orthorhombic FeSbO4 (space group Cmmm), [010] axis strained uniaxially by +1.2%; GGA-PBEsol; net spin moment 0.00 μB per atom
Au2BaSnO4 (space group P-3m1); GGA-PBE; ρ 7.467 g/cc; mean distance to the closest neighbouring atom 2.098 Å; length of lattice vector a 3.837 Å; unit-cell parameter c 12.45 Å; average distance from the Ba site to its 6 nearest neighbors 2.623 Å
Co9Cu5 (space group P3m1), -0.8% biaxial strain in the (0001) plane; MEAM (force field); ΔE vs. the undeformed cell 1.521 meV atom⁻¹; mean in-plane stress (negative in compression) -2.721 GPa
tetragonal ZrCdCu2Se4 (space group I-42m); GGA-PBE; computed electronic band gap 0.80 eV
rhombohedral W2Ta3C5 (space group R-3m), +1.8% shear, axes [1-100] and [11-20]; PET-OMat-S (machine-learned potential); ΔE vs. the undeformed cell 1.896 meV atom⁻¹; τ 3.053 GPa
cubic AlCu2Ni (space group F-43m), pressure: 3 GPa; GGA-PBEsol; length of lattice vector a 5.672 Å; ρ 7.744 g/cc; mean distance to the closest neighbouring atom 2.456 Å; minimum distance from Al to its nearest neighbors 2.456 Å; d_max from Al to its first coordination shell 2.456 Å; ΔV/V0 -1.710 %
marcasite-type RuSb2, (001) in-plane biaxial strain of -1.2%; GGA-PBE; ΔE vs. the undeformed cell 6.294 meV atom⁻¹; mean in-plane stress (negative in compression) -3.868 GPa
Sn3GeS2Se6 (space group P-3m1); LDA; computed electronic band gap 0.00 eV
monoclinic TiSiO4 (space group P2), (001) biaxial strain, ε∥ = +3.6%, ε⊥ = 0; GGA-PBE; ΔE vs. the undeformed cell 18.43 meV atom⁻¹; mean in-plane stress (negative in compression) 5.972 GPa
tetragonal CuNaSe (space group P4/nmm); LAK; formation energy from the elements -0.72 eV/atom
orthorhombic CoMnY3 (space group Pnnm); GGA-PBE; largest single-site spin moment (m_max) 2.620 Bohr magnetons
tetragonal Sc2O2Se (space group I4/mmm), pressure: 10 GPa; GGA-PBEsol; cell volume per atom 13.3 Å³ per atom
trigonal NbTaCN (space group P3m1), [0001] axis strained uniaxially by +1.5%; LDA (VWN); density of states within about 0.2 eV of the Fermi energy 0.584 states/eV per atom; average band velocity magnitude at EF 3.793 10⁵ m/s
tetragonal MoWO6 (space group P4/mmm), pressure: 8 GPa; GGA-PBEsol; ΔV/V0 -3.119 %
trigonal TaSi3C4 (space group P3m1); r²SCAN; density of states within about 0.2 eV of the Fermi energy 0.293 states/eV per atom
SnTaSe4, free-standing 2D crystal; r²SCAN; density of states within about 0.2 eV of the Fermi energy 0.376 states/eV per atom
tetragonal TiHfO4 (space group I-4m2), pressure: 15 GPa; GGA-PBE; computed electronic band gap 2.20 eV [experiment: TiHfO4 (orthorhombic, Pbcn): optical gap 3.42 eV (film, annealed, indirect allowed transition, XPS Hf:Ti 0.38:0.62, optical absorption)]
tetragonal AlZn2CuSe4 (space group I-42m); GGA-PBE; average electron effective mass 0.10 m_e
rhombohedral TaBiBa2O6, (0001) in-plane biaxial strain of -1%; GGA-PBE; length of lattice vector a 6.093 Å; unit-cell parameter c 15.02 Å; ρ 7.848 g/cc; mean distance to the closest neighbouring atom 2.189 Å; minimum distance from Ba to its nearest neighbors 2.736 Å; d_max from Ba to its first coordination shell 2.736 Å
GeSiS4 (space group I-4); GGA-PBE; hole effective mass (harmonic mean over directions) 1.320 m_e
Sn4Se3STe4, free-standing 2D crystal, biaxially strained in plane by +2%; GGA-PBE; mean distance to the closest neighbouring atom 2.813 Å; thickness between the outermost atoms 3.359 Å; minimum distance from Sn to its nearest neighbors 2.691 Å; d_max from Sn to its first coordination shell 2.960 Å
MoSeTe, free-standing 2D crystal, biaxially strained in plane by -2.4%; GGA-PBEsol; wavenumber of the lowest-lying optical phonon at the Brillouin zone centre (negative if imaginary) 138.0 cm⁻¹
monoclinic AlGa3In2P6 (space group Cm), (100) biaxial strain, ε∥ = +1.6%, ε⊥ = 0; PET-MAD-S 1.6 (machine-learned potential); ΔE vs. the undeformed cell 6.209 meV atom⁻¹; mean in-plane stress (negative in compression) 2.712 GPa
pre-perovskite PbTiO3 (space group I4/m), -2.25% biaxial strain in the (110) plane, other dimensions held; GGA-PBE; average electron effective mass 1.17 m_e
tetragonal InSc2YN4 (space group I4/mmm), [110] axis strained uniaxially by -4.5%; GGA-PBE; ΔE vs. the undeformed cell 25.96 meV atom⁻¹; uniaxial stress (+ tensile, − compressive) -14.78 GPa
trigonal GaInNSb (space group P3m1); WC; density of states within about 0.2 eV of the Fermi energy 0.276 states/eV per atom
GeSc2Te4 (space group I-4m2); GGA-PBEsol (remark: doubtful: the gap is so narrow that the bands may be crossed or inverted); computed electronic band gap 0.08 eV
rhombohedral Mo3WNb3 (space group R3m), (0001) in-plane biaxial strain of +2%; PET-OMAD-S (machine-learned potential); cell volume per atom 17.2 Å³ per atom
cubic AuCa2N (space group Fm-3m), pressure: 7.5 GPa; GGA-PBE (remark: doubtful: the gap is so narrow that the bands may be inverted); hole effective mass (harmonic mean over directions) 0.217 m_e
cubic SnCu2Ag (space group Fm-3m), (111) in-plane biaxial strain of +3%; GGA-PBE; density of states within about 0.2 eV of the Fermi energy 0.240 states/eV per atom; average band velocity magnitude at EF 10.91 10⁵ m/s; ΔE vs. the undeformed cell 14.52 meV atom⁻¹; mean in-plane stress (negative in compression) 4.691 GPa
ZnHfO3 (space group R3c); SevenNet-0 (machine-learned potential) (remark: without LO-TO splitting); highest phonon wavenumber at q = 0 (without LO–TO splitting) 729 cm⁻¹
GeS, free-standing 2D crystal; GGA-PBEsol; E_vac − E_VBM 4.56 eV